BaCu<sub>2</sub>Si (R-3m), (10-11) surface, a half layer of Si termination above Cu by r2SCAN -> outward displacement of the outermost Si atoms relative to the slab centre -0.34 Å
FeTi2O2(PO4)2 (P21/c), (100) surface, ending in half a plane of Fe over O by r2SCAN+U -> outward displacement of the outermost Fe atoms relative to the slab centre -0.83 Å
Ti<sub>8</sub>Al<sub>4</sub>CN<sub>3</sub> (P-3m1), (10-10) surface, 2 Al (out of Ti<sub>4</sub>Al<sub>2</sub>) termination above 4 Ti (out of Ti<sub>4</sub>Al<sub>2</sub>) and CN<sub>3</sub> by r2SCAN -> outward displacement of the outermost Al atoms relative to the slab centre -0.26 Å
EuPdCd (Pnma), (100) surface, ending in Eu over Cd by r2SCAN -> outward displacement of the outermost Eu atoms relative to the slab centre -0.14 Å
K<sub>6</sub>Pb<sub>2</sub>O<sub>5</sub> (P-1), (12-2) surface, O termination above K<sub>6</sub>Pb<sub>2</sub>O<sub>4</sub> by r2SCAN -> outward displacement of the outermost O atoms relative to the slab centre -0.29 Å
CsCl-type LaZn, (111) surface, a half layer of Zn termination above La by r2SCAN -> outward displacement of the outermost Zn atoms relative to the slab centre -0.46 Å
Fe<sub>10</sub>O<sub>11</sub> (P-1), (010) surface, O termination above Fe and O by r2SCAN+U -> outward displacement of the outermost O atoms relative to the slab centre -0.08 Å
Co-åkermanite (Ca<sub>2</sub>CoSi<sub>2</sub>O<sub>7</sub>), (110) surface, a half layer of Co termination above 2 O by r2SCAN+U -> outward displacement of the outermost Co atoms relative to the slab centre -0.55 Å
YbPd2Ge2 (I4/mmm), (001) surface, ending in half a plane of Yb over Ge by r2SCAN -> outward displacement of the outermost Yb atoms relative to the slab centre -0.45 Å
La<sub>2</sub>RuPd<sub>3</sub>Ge<sub>4</sub> (P-4m2), (112) surface, PdGe termination above La<sub>2</sub>RuPdGe<sub>2</sub> by r2SCAN -> outward displacement of the outermost Pd atoms relative to the slab centre -0.25 Å, outward displacement of the outermost Ge atoms relative to the slab centre -0.15 Å
Y2CoB10 (Pbam), (010) surface, ending in B over B and Y by r2SCAN -> outward displacement of the outermost B atoms relative to the slab centre -0.05 Å
NaUP<sub>3</sub>O<sub>11</sub> (P2<sub>1</sub>/c), (010) surface, Na (out of NaO) termination above O (out of NaO), 2 O, O, O, P, PO, O, U, PO, 2 O, O, O, 2 O, PO, U, O, PO, P, O, O, 2 O, NaO, NaO and 2 O by r2SCAN -> outward displacement of the outermost Na atoms relative to the slab centre -0.40 Å